First-principles data

* acidic hydrolytic cleavage of the Ge-Ge linkage in the Ge cluster model GeH$_2$(OH)-GeH$_3$ with aqueous H$_3$O⁺, 3 extra explicit H2O, [etchant] = 1 M, direct route, no adduct: B3LYP-D4/C-PCM (remark: this method missed its lab check; probably too high, as the hydronium must stay beside the bond; ωB97M-V's barriers for Ge and SiGe are far above those from measured etch rates) increase in Gibbs energy at 25 °C across the pair of points setting the barrier in ωB97M-V 184.4 kJ/mol
* wet-etch step in which H$_3$PO$_4$ in water breaks the Cd-S bond of the CdS cluster model Cd(OH)(H$_2$O)$_2$-SH, 3 extra explicit H2O, [etchant] = 1 M, direct route, no adduct: B3LYP-D4/C-PCM (remark: this method missed its lab check; the metal has fewer neighbors than in many solids, so may react far more easily than its film; the metal may hold too few waters; ωB97M-V's barriers on metals are below measured ones) increase in Gibbs energy at 25 °C across the pair of points setting the barrier in ωB97M-V 63.3 kJ/mol
* HF$_2$⁻ + NH$_4$⁺ cleavage of SiH$_3$-H at its Si-H bond in water, microsolvated by 3 additional H2O, c(preassociated etchant) = 1 mol/L, associative path: B3LYP-D4/C-PCM (remark: this method missed its lab check) increase in Gibbs energy at 25 °C across the pair of points setting the barrier in ωB97M-V 85.1 kJ/mol
* aqueous cleavage of the Si-O bond of Si(OH)-O at a corner of the cube Si8O12, whose other corners bear H (a cluster model of SiO2) by HF2⁻, 3 additional explicit water molecules, 1 M etchant, associative mechanism: B3LYP-D4/C-PCM (remark: this method missed its lab check) increase in Gibbs energy at 25 °C across the pair of points setting the barrier in ωB97M-V 53.3 kJ/mol
* aqueous oxidation of the Si-Si bond of SiH(OSiH3)2-SiH3 (a cluster model of silicon's native oxide) by H2SO5, microsolvated by 3 additional waters, 1 M etchant with its components preassociated, oxidation in a single step: B3LYP-D4/C-PCM (remark: this method missed its lab check) increase in Gibbs energy at 25 °C across the pair of points setting the barrier in ωB97M-V 96.1 kJ/mol
* Ti–N bond cleavage in Ti(OH)$_3$-NH$_2$ (a cluster model of an oxidized titanium nitride surface) by H$_3$PO$_4$ in aqueous solution, 3 additional explicit water molecules, 1 M etchant, pathway in which the metal first binds the incoming group: B3LYP-D4/C-PCM (remark: this method missed its lab check; the metal has fewer neighbors than in many solids, so may react far more easily than its film; the metal may hold too few waters; ωB97M-V's barriers on metals are below measured ones) increase in Gibbs energy at 25 °C across the pair of points setting the barrier in ωB97M-V 43.6 kJ/mol
* aqueous-phase silicon–germanium bond oxidation of SiH(GeH$_3$)$_2$-GeH$_3$ (a model cluster for SiGe) with H$_2$O$_2$ as the oxidant and F⁻ present, extra explicit H2O: 3, etchant: 1 M and preassociated, oxidation: multistep: B3LYP-D4/C-PCM (remark: this method missed its lab check; ωB97M-V's barriers for Ge and SiGe are far above those from measured etch rates) increase in Gibbs energy at 25 °C across the pair of points setting the barrier in ωB97M-V 103.4 kJ/mol
* peracetic acid-mediated oxidation of the Si–H bond of SiH(GeH$_3$)(OH)-H (a molecular model of SiGe) in water, reactants plus 3 explicit H2O, etchant conc. 1 M, multistep oxidative route: B3LYP-D4/C-PCM (remark: this method missed its lab check) increase in Gibbs energy at 25 °C across the pair of points setting the barrier in ωB97M-V 84.9 kJ/mol
* Si–Si cleavage step in silicon wet etching by aqueous OH⁻ with N(CH$_3$)$_4$⁺ (cluster model SiH(OH)$_2$-SiH$_3$), microsolvated by 3 additional H2O, c(preassociated etchant) = 1 mol/L, associative path: B3LYP-D4/C-PCM (remark: this method missed its lab check; rough, as its top isn't a saddle) increase in Gibbs energy at 25 °C across the pair of points setting the barrier in ωB97M-V 68.5 kJ/mol
* wet-etch step in which HF in water breaks the Ga-O bond of the Ga$_2$O$_3$ cluster model Ga(OH)$_2$(H$_2$O)-OGa(OH)$_2$(H$_2$O), 3 additional explicit water molecules, 1 M etchant, pathway in which the metal first binds the incoming group: B3LYP-D4/C-PCM (remark: this method missed its lab check; the metal has fewer neighbors than in many solids, so may react far more easily than its film; the metal may hold too few waters; ωB97M-V's barriers on metals are below measured ones; forms with a further bridge, which can be much lower, were left out) increase in Gibbs energy at 25 °C across the pair of points setting the barrier in ωB97M-V 40.0 kJ/mol
* aqueous cleavage of the Si-O bond of Si-OH at a corner of the cube Si8O12, whose other corners bear H (a cluster model of SiO2) by OH⁻, 3 additional explicit water molecules, 1 M etchant, associative mechanism: B3LYP-D4/C-PCM (remark: this method missed its lab check) increase in Gibbs energy at 25 °C across the pair of points setting the barrier in ωB97M-V 76.2 kJ/mol
* the aqueous oxidation of the Ge-Si bond of GeH(SiH3)(OH)-SiH3 (a cluster model of SiGe) by H2O2 with F⁻, 3 further explicit waters, etchant at 1 mol/L, its parts already together, multistep oxidation: B3LYP-D4/C-PCM (remark: this method missed its lab check; ωB97M-V's barriers for Ge and SiGe are far above those from measured etch rates) increase in Gibbs energy at 25 °C across the pair of points setting the barrier in ωB97M-V 75.7 kJ/mol
* SiF$_3$-Si(SiH$_3$)(GeH$_3$)$_2$ as a SiGe cluster model, Si-Si bond oxidized by CH3CO3H(aq), reactants plus 3 explicit H2O, etchant conc. 1 M, multistep oxidative route: B3LYP-D4/C-PCM (remark: this method missed its lab check) increase in Gibbs energy at 25 °C across the pair of points setting the barrier in ωB97M-V 28.3 kJ/mol
* OH⁻/N(CH$_3$)$_4$⁺-driven aqueous cleavage of the Si-O bond in the SiO_xN_y model cluster Si(NH$_2$)$_3$-OSiH$_3$, microsolvated by 3 additional H2O, c(preassociated etchant) = 1 mol/L, associative path: B3LYP-D4/C-PCM (remark: this method missed its lab check) increase in Gibbs energy at 25 °C across the pair of points setting the barrier in ωB97M-V 67.0 kJ/mol
* Si–N bond cleavage by F⁻ in the silicon nitride cluster model SiF$_3$-NHSiH$_3$ in aqueous solution, 4 additional explicit water molecules, 1 M etchant, associative mechanism: B3LYP-D4/C-PCM (remark: this method missed its lab check; ωB97M-V's Si-N barriers are far below those from measured etch rates) increase in Gibbs energy at 25 °C across the pair of points setting the barrier in ωB97M-V 42.2 kJ/mol
* aqueous cleavage of the Si-C bond of SiH-CH2 at a corner of the cage Si4(CH2)6, whose other corners bear H (a cluster model of SiC) by water, model with 3 extra explicit waters, reacting associatively in pure water: B3LYP-D4/C-PCM (remark: this method missed its lab check) increase in Gibbs energy at 25 °C across the pair of points setting the barrier in ωB97M-V 238.8 kJ/mol
* aqueous cleavage of the Zn-O bond of Zn(OH)(H2O)2-OGa(OH)2(H2O) (a cluster model of an oxide of In, Ga, Zn or Sn, such as IGZO or ITO) by H2O2 (keeping its O-O bond), 3 additional explicit water molecules, 1 M etchant, pathway in which the metal first binds the incoming group: B3LYP-D4/C-PCM (remark: this method missed its lab check; the metal has fewer neighbors than in many solids, so may react far more easily than its film; the metal may hold too few waters; ωB97M-V's barriers on metals are below measured ones; forms with a further bridge, which can be much lower, were left out) increase in Gibbs energy at 25 °C across the pair of points setting the barrier in ωB97M-V 12.1 kJ/mol
* the aqueous cleavage of the Si-N bond of SiF3-N(CH3)2 (a cluster model of SiCN) by water, 3 further explicit waters, in pure water, associative path: B3LYP-D4/C-PCM (remark: this method missed its lab check; ωB97M-V's Si-N barriers are far below those from measured etch rates) increase in Gibbs energy at 25 °C across the pair of points setting the barrier in ωB97M-V 45.7 kJ/mol
* the aqueous oxidation of the Si-Ge bond of SiH(GeH3)2-GeH3 (a cluster model of SiGe) by peracetic acid with HF, 3 further explicit waters, etchant at 1 mol/L, its parts already together, one-step oxidation: B3LYP-D4/C-PCM (remark: this method missed its lab check; ωB97M-V's barriers for Ge and SiGe are far above those from measured etch rates) increase in Gibbs energy at 25 °C across the pair of points setting the barrier in ωB97M-V 109.0 kJ/mol
* In–N bond cleavage in In(NH$_2$)$_2$(NH$_3$)-NHIn(NH$_2$)$_2$(NH$_3$) (a cluster model of InN) by F⁻ in aqueous solution, 3 additional explicit water molecules, 1 M etchant, pathway in which the metal first binds the incoming group: B3LYP-D4/C-PCM (remark: this method missed its lab check; the metal has fewer neighbors than in many solids, so may react far more easily than its film; the metal may hold too few waters; ωB97M-V's barriers on metals are below measured ones; forms with a further bridge, which can be much lower, were left out) increase in Gibbs energy at 25 °C across the pair of points setting the barrier in ωB97M-V 55.6 kJ/mol
* aqueous cleavage of the Si-H bond of Si(OSiH3)(SiH3)2-H (a cluster model of silicon's native oxide) by F⁻ with NH4⁺, microsolvated by 3 additional H2O, c(preassociated etchant) = 1 mol/L, associative path: B3LYP-D4/C-PCM (remark: this method missed its lab check) increase in Gibbs energy at 25 °C across the pair of points setting the barrier in ωB97M-V 88.4 kJ/mol
* reaction of OH⁻(aq) with the low-k SiOCH model cluster Si(OH)$_3$-CH$_3$ that cleaves the Si–C bond, no additional explicit H2O molecules, 1 mol/L etchant, associative route: B3LYP-D4/C-PCM (remark: this method missed its lab check; B3LYP-D4 and ωB97M-V disagree, so the saddle may be misplaced; with so few waters the barrier may be far off) increase in Gibbs energy at 25 °C across the pair of points setting the barrier in ωB97M-V 144.9 kJ/mol
* wet-etch step in which HF in water breaks the Si-O bond of the SiO$_2$ cluster model SiF$_3$-OSi(OH)$_3$, 1 extra explicit H2O, etchant concentration 1 mol/L, stepwise via adduct: B3LYP-D4/C-PCM (remark: this method missed its lab check; rough, as its top isn't a saddle) increase in Gibbs energy at 25 °C across the pair of points setting the barrier in ωB97M-V 55.5 kJ/mol
* cleavage of the Si–O bond in the Ga silicate model cluster Si(OH)$_3$-OGa(OH)$_2$(H$_2$O) by aqueous H$_3$PO$_4$, 3 additional explicit water molecules, 1 M etchant, associative mechanism: B3LYP-D4/C-PCM (remark: this method missed its lab check; the metal has fewer neighbors than in many solids, so may react far more easily than its film; the metal may hold too few waters; forms with a further bridge, which can be much lower, were left out) increase in Gibbs energy at 25 °C across the pair of points setting the barrier in ωB97M-V 77.1 kJ/mol
* the aqueous cleavage of the Si-O bond of SiF3-OAl(OH)3⁻ (a cluster model of a silicate of Al) by acid hydrolysis with H3O⁺, 3 further explicit waters, etchant at 1 mol/L, associative path: B3LYP-D4/C-PCM (remark: this method missed its lab check; the metal has fewer neighbors than in many solids, so may react far more easily than its film; the metal may hold too few waters; forms with a further bridge, which can be much lower, were left out) increase in Gibbs energy at 25 °C across the pair of points setting the barrier in ωB97M-V 48.8 kJ/mol
* cleavage of the Si–Ge bond by aqueous OH⁻ in the SiH$_2$(GeH$_3$)-GeH$_3$ cluster model of SiGe, 6 additional explicit water molecules, 1 M etchant, associative mechanism: B3LYP-D4/C-PCM (remark: this method missed its lab check; ωB97M-V's barriers for Ge and SiGe are far above those from measured etch rates) increase in Gibbs energy at 25 °C across the pair of points setting the barrier in ωB97M-V 75.5 kJ/mol
* oxidation of the Si–Si bond in the silicon cluster model Si(SiH$_3$)$_3$-SiH$_3$ by ClO⁻ in aqueous solution, reactants plus 3 explicit H2O, etchant conc. 1 M, multistep oxidative route: B3LYP-D4/C-PCM (remark: this method missed its lab check; only the oxidant's O transfer was searched, and its Cl transfer may be much faster) increase in Gibbs energy at 25 °C across the pair of points setting the barrier in ωB97M-V 62.5 kJ/mol
* the aqueous cleavage of the Si-N bond of Si(OH)3-NH2 (a cluster model of silicon nitride) by OH⁻, 2 further explicit waters, etchant at 1 mol/L, associative path: B3LYP-D4/C-PCM (remark: this method missed its lab check; ωB97M-V's Si-N barriers are far below those from measured etch rates) increase in Gibbs energy at 25 °C across the pair of points setting the barrier in ωB97M-V 58.6 kJ/mol
* hydrolysis of the Si-Si bond in Si(SiH$_3$)F$_2$-SiH$_3$ (a cluster model of silicon) in aqueous solution, model with 6 extra explicit waters, reacting associatively in pure water: B3LYP-D4/C-PCM (remark: this method missed its lab check) increase in Gibbs energy at 25 °C across the pair of points setting the barrier in ωB97M-V 81.4 kJ/mol
* water attack facilitated by NH$_3$(aq) on the SiN_x model cluster Si(NH$_2$)$_2$(OH)-N(SiH$_3$)$_2$ with rupture of the Si–N bond, 3 additional explicit water molecules, 1 M etchant, associative mechanism: B3LYP-D4/C-PCM (remark: this method missed its lab check; probably overstates the barrier, as another protonated group would leave first; ωB97M-V's Si-N barriers are far below those from measured etch rates) increase in Gibbs energy at 25 °C across the pair of points setting the barrier in ωB97M-V 81.8 kJ/mol
* HF-assisted aqueous H$_2$O$_2$ oxidation of Si-H in the Si(OSiH$_3$)(SiH$_3$)$_2$-H model cluster of native silicon oxide, extra explicit H2O: 3, etchant: 1 M and preassociated, oxidation: multistep: B3LYP-D4/C-PCM (remark: this method missed its lab check) increase in Gibbs energy at 25 °C across the pair of points setting the barrier in ωB97M-V 100.0 kJ/mol
* Si–O bond cleavage in Si(OH)F$_2$-OSi(OH)$_3$ (SiO$_2$ cluster model) by HF with HCl in aqueous solution, microsolvated by 3 additional H2O, c(preassociated etchant) = 1 mol/L, associative path: B3LYP-D4/C-PCM (remark: this method missed its lab check) increase in Gibbs energy at 25 °C across the pair of points setting the barrier in ωB97M-V 25.4 kJ/mol